Calculated properties

With DFT (r2SCAN), we obtain for Co2FeS4 in Fd-3m (at 600 K) a κ_ph of 7.0 W/mK, a phonon thermal conductivity of the isotopically pure crystal of 7.1 W/mK, a lattice thermal conductivity including grain-boundary scattering (100 nm grains) of 4.8 W/mK, a lattice thermal diffusivity of 2.7 mm²/s, a C_V/V of 2.59 MJ/(m³ K) and an anharmonic phonon linewidth as a percentage of phonon frequency (weighted by heat capacity) of 1.5.
With DFT (r2SCAN), we obtain for Sc2P3N7 in #113 (600 K) a lattice thermal conductivity κ_L in the a direction of 4.8 W/mK, a LTC along the b-axis of 4.8 W/mK and a κ_L along c of 4.5 W/mK.